DFT-r2SCAN run on VNb₂Ta₂N₅ in P6̄m2, +3% biaxial strain in the (0001) plane, other dimensions held finished: density of states within about 0.2 eV of the Fermi energy = 0.076 states/eV per atom, strain energy = 44.96 meV per atom, average in-plane stress (σ_xx + σ_yy)/2 (tensile > 0) = 21.74 GPa